DFT results

Crystal	Space group	Case	Theory	Remark	Result
Rb₂PuCl₆	No. 164	-	PET-OMat-S (machine-learned potential)	-	C11 20.46 GPa; C12 6.76 GPa; C13 3.57 GPa; C33 14.68 GPa; C44 0.00 GPa
NbAl₄	No. 87	-	optB88-vdW	doubtful: the cell is unstable against strain in DFT	C11 89.28 GPa; C12 136.9 GPa; C13 60.69 GPa; C33 162.7 GPa; C44 38.90 GPa
Ti₃Pt	No. 221	-	SevenNet-l3i5 (machine-learned potential)	-	C11 151.2 GPa; C12 155.9 GPa; C44 22.33 GPa
Ni₇Ga	No. 139	on the lattice of Fe7Ga	DFT (r2SCAN)	doubtful	C11 234.6 GPa; C12 3.38 GPa; C13 139.9 GPa; C33 102.1 GPa; C44 105.9 GPa
Sr₂Zn₃GaSn₄	No. 115	-	PET-MAD-S 1.6 (machine-learned potential)	-	C11 49.02 GPa; C12 58.33 GPa; C13 34.88 GPa; C33 75.69 GPa; C44 22.69 GPa
RbCN	No. 160	-	PET-OMat-S (machine-learned potential)	-	C11 14.92 GPa; C12 13.86 GPa; C13 10.11 GPa; C33 45.87 GPa; C44 2.44 GPa
CaPdCl₆	No. 166	-	PET-OMat-S+D3(BJ) (machine-learned potential)	-	C11 12.77 GPa; C12 5.35 GPa; C13 11.71 GPa; C33 58.11 GPa; C44 10.18 GPa
RuNiCu₉Al	No. 156	-	PET-OMat-S (machine-learned potential)	-	C11 259.3 GPa; C12 117.3 GPa; C13 83.84 GPa; C33 289.4 GPa; C44 32.71 GPa
NiBiNO	No. 129	-	PET-OMat-S (machine-learned potential)	-	C11 193.4 GPa; C12 110.9 GPa; C13 53.54 GPa; C33 141.5 GPa; C44 -0.37 GPa
ScPd6Ge2	P-62m	on the lattice of ScPd6Sn2	PET-MAD-S 1.6 (machine-learned potential)	-	C11 118.2 GPa; C12 123.5 GPa; C13 73.35 GPa; C33 89.68 GPa; C44 30.31 GPa
Fe2SnSi	P4/mmm	-	DFT (PBEsol)	doubtful	C11 366.4 GPa; C13 129.9 GPa; C33 294.5 GPa; polycrystalline Poisson's ratio ν (Hill average) 0.339; longitudinal wave velocity of the polycrystalline aggregate 5.794 km s⁻¹
AgAu₂PdIn₂	No. 156	-	MACE-MPA-0 (machine-learned potential)	-	C11 134.1 GPa; C12 95.56 GPa; C13 71.74 GPa; C33 135.3 GPa; C44 9.43 GPa
HfMnPtRh	No. 216	-	PET-OMat-S (machine-learned potential)	doubtful: the cell is unstable against strain in DFT	C11 106.0 GPa; C12 187.4 GPa; C44 73.10 GPa
Ag₅F₄I	No. 87	-	PET-MAD-S 1.6 (machine-learned potential)	-	C11 80.83 GPa; C12 66.54 GPa; C13 27.54 GPa; C33 79.70 GPa; C44 -8.67 GPa
ZrS	P4/nmm	-	PET-OMat-S (machine-learned potential)	-	C11 146.7 GPa; C12 118.7 GPa; C13 58.63 GPa; C33 135.6 GPa; C44 -12.37 GPa
Hg₈Ag	No. 139	-	PET-OMAD-S (machine-learned potential)	doubtful: it relaxed to a cell whose proportions differ from the given one's by over 8%	C11 34.65 GPa; C12 55.52 GPa; C13 41.77 GPa; C33 49.32 GPa; C44 -10.05 GPa